[HISS] a Ga dangling bond (backed by two Sb and one O) near the interface of Al2O3 on Ga-terminated GaSb(001), 0.2 Å into the GaSb from interface 1, the upper cation-terminated (001) face of GaSb against Al2O3, total charge 0, reaction: Ga• + H2O → Ga-OH + H (remark: one path at one site in one model; the released atom ends up bonded, not free; the reactants have a lower arrangement; not checked against measurements): energy of the initial state relative to the neutral dangling bond alone and H2O in the gas = 0.22 eV